clean W(110) surface, S atom (bonded to H and C, and to 2 W of the surface) of intact adsorbed PhSH, coverage 0.88 × 10¹⁴ cm⁻² by r2SCAN on r2SCAN+rVV10 geometries (remark: at best metastable, as a reacted form is lower) -> Bader charge of S (ground state) -0.23 e, Bader charge of S (with the core hole, counting its charge) -0.37 e, adsorbate's gain of Bader electrons with the core hole (which overstates the charge transfer) 0.86
bare, distorted (100) surface of cubic TaN, S atom (in SH; bonded to H, and to 2 Ta of the surface) of reacted H2S (split into SH (on Ta) and H (on Ta)), coverage 0.65 × 10¹⁴ cm⁻² by r2SCAN on r2SCAN+rVV10 geometries (remark: the thin slab distorts; the surface is metastable, as it has a lower form; other products may be lower) -> Bader charge of S (ground state) -0.51 e, Bader charge of S (with the core hole, counting its charge) -0.41 e, adsorbate's gain of Bader electrons with the core hole (which overstates the charge transfer) 0.52
amorphous Al<sub>2</sub>O<sub>3</sub> with 7.2 OH groups/nm², S atom (bonded to H and C, and to Al of the surface) of intact adsorbed MeSH, coverage 0.90 × 10¹⁴ cm⁻² by r2SCAN on r2SCAN+rVV10 geometries (remark: one small patch, and a learned potential made the glass; the surface is metastable, as it has a lower form) -> Bader charge of S (ground state) -0.09 e, Bader charge of S (with the core hole, counting its charge) -0.07 e, adsorbate's gain of Bader electrons with the core hole (which overstates the charge transfer) 0.13
2H-MoS2 in P63/mmc, N on S's site next to N on S's site, 2H polytype, at the measured lattice, charge 0, atom: S with 3 Mo at 2.40 Å, 5.3 Å from the defect by r2SCAN -> Bader charge of S (ground state) -0.63 e, change in the Bader charge of S (from the perfect crystal) 0.00 e
clean Co(0001) surface, S atom (in C2H5S; bonded to C, and to 3 Co of the surface) of the adsorbed product of the step EtSH → SEt* + H* (EtSH dissociates at a bond to H), coverage 1.19 × 10¹⁴ cm⁻² by r2SCAN on r2SCAN+rVV10 geometries (remark: the product may have lower forms) -> Bader charge of S (ground state) -0.48 e, Bader charge of S (with the core hole, counting its charge) -0.41 e, adsorbate's gain of Bader electrons with the core hole (which overstates the charge transfer) 0.79
clean Ir(111) surface, S atom (in F3S; bonded to 3 F, and to Ir of the surface) of reacted SF6 (split into F3S (on Ir) and 3 × F (on Ir)), coverage 0.98 × 10¹⁴ cm⁻² by r2SCAN on r2SCAN+rVV10 geometries (remark: other products may be lower) -> Bader charge of S (ground state) 2.37 e, Bader charge of S (with the core hole, counting its charge) 1.68 e, adsorbate's gain of Bader electrons with the core hole (which overstates the charge transfer) 1.09
m-HfO<sub>2</sub>, (C<sub>O</sub> + S<sub>O</sub>) complex, charge 0, on the O site with 3 Hf at 2.04 to 2.14 Å and the O site with 4 Hf at 2.14 to 2.25 Å, atom: S with 1 C at 1.82 Å and 6 Hf at 2.51 to 3.04 Å, part of the defect by r2SCAN -> Bader charge of S (ground state) -0.71 e
ZnSe in F-43m, substitutional S solute on the Se site at a coherent (111) twin boundary, rotational twin, defect charge q = 0 by r2SCAN -> Bader charge of S (on the site nearest the fault plane) -0.97 e, distance from S to its nearest atom (on the site nearest the fault plane) 2.364 Å, Bader charge of S (far from the fault) -0.96 e, distance from S to its nearest atom (far from the fault) 2.362 Å, relaxation volume (far from the fault) -6.8 Å³
dried amorphous SiO2, with strained, exposed Si and 1.4 free OH per nm², S atom (bonded to H and C, and to Si of the surface) of intact adsorbed HexSH, coverage 0.69 per nm² by r2SCAN on r2SCAN+rVV10 geometries (remark: one small patch, and a learned potential made the glass; the surface is metastable, as it has a lower form) -> Bader charge of S (ground state) -0.11 e, Bader charge of S (with the core hole, counting its charge) -0.12 e, adsorbate's gain of Bader electrons with the core hole (which overstates the charge transfer) 0.17